Pt7Ni (Fm-3m, cubic) | HSE06 (remark: doubtful) | magnetic moment 0.53 Bohr magnetons per atom
CoPt2Ni (C2/m, monoclinic) | r²SCAN | magnetic moment 0.95 Bohr magnetons per atom